First-principles data

Calculations on the neutral V_{Bi} defect in Ba3Bi4O12 (barium bismuth oxide) in Im-3 (periodic cell with 38 atoms) with DFT-PBEsol yield an avg. 1NN radial relaxation around the defect (+ outward, − inward) of 0.146 angstrom and a largest atomic shift in the host crystal of 0.273 angstrom.
Calculations on a neutral Al vacancy in TiAl2Cl8 in C2/c (44-atom cell) with r2SCAN+D3(BJ) yield an avg. 1NN radial relaxation around the defect (+ outward, − inward) of 0.266 angstrom and a largest atomic shift in the host crystal of 1.452 angstrom.
Calculations on the neutral Cr_{W} defect in WCr2PtN (tungsten chromium platinum nitride) in P4/mmm (periodic cell with 40 atoms) with DFT-r2SCAN yield an avg. 1NN radial relaxation around the defect (+ outward, − inward) of -0.049 angstrom and a largest atomic shift in the host crystal of 0.064 angstrom.
With DFT-r2SCAN, we obtain for the neutral V_{Sc} defect in Sc6O (scandium oxide) in P-31m (periodic cell with 28 atoms) an avg. 1NN radial relaxation around the defect (+ outward, − inward) of 0.213 angstrom and a largest atomic shift in the host crystal of 0.213 angstrom.
With DFT-r2SCAN, we obtain for the neutral V_{Te} defect in Pt2AgTe3 (platinum silver telluride) in P-3m1 (periodic cell with 36 atoms) an avg. 1NN radial relaxation around the defect (+ outward, − inward) of 0.017 angstrom and a largest atomic shift in the host crystal of 0.178 angstrom.
With DFT-r2SCAN, we obtain for the neutral V_{S} defect (site 6 of 6) in CdZn2S3 (cadmium zinc sulfide) in Cm (periodic cell with 36 atoms) an avg. 1NN radial relaxation around the defect (+ outward, − inward) of -0.299 angstrom and a largest atomic shift in the host crystal of 0.558 angstrom.
Calculations on a neutral Cu-on-Po antisite in Ba2CuPoO6 in Fm-3m (40-atom cell) with DFT-r2SCAN yield an avg. 1NN radial relaxation around the defect (+ outward, − inward) of -0.055 angstrom and a largest atomic shift in the host crystal of 0.138 angstrom.
With DFT-r2SCAN, we obtain for the neutral V_{Mg} defect (next to 3 S and 1 Se) in Zn3Mg2S4Se in Cm (periodic cell with 30 atoms) an avg. 1NN radial relaxation around the defect (+ outward, − inward) of -0.064 angstrom and a largest atomic shift in the host crystal of 0.145 angstrom.
Calculations on the neutral Co_{Li} defect in Na2LiCoH6 (sodium lithium cobalt hydride) in P-3m1 (periodic cell with 60 atoms) with DFT-HSE06 yield an avg. 1NN radial relaxation around the defect (+ outward, − inward) of -0.069 angstrom and a largest atomic shift in the host crystal of 0.083 angstrom.
Calculations on the neutral Zn_{Mg} defect in Zn5MgS5Se in P3m1 (periodic cell with 48 atoms) with DFT-HSE06 yield an avg. 1NN radial relaxation around the defect (+ outward, − inward) of -0.064 angstrom and a largest atomic shift in the host crystal of 0.078 angstrom.
Calculations on the neutral V_{Sb} defect in Cu3SbSe4 in P-43m (periodic cell with 32 atoms) with DFT-r2SCAN yield an avg. 1NN radial relaxation around the defect (+ outward, − inward) of -0.064 angstrom and a largest atomic shift in the host crystal of 0.091 angstrom.
With DFT-HSE06, we obtain for the neutral Ga_{In} defect in InGa4Al3N8 (indium gallium aluminum nitride) in Pm (periodic cell with 64 atoms) an avg. 1NN radial relaxation around the defect (+ outward, − inward) of -0.149 angstrom and a largest atomic shift in the host crystal of 0.156 angstrom.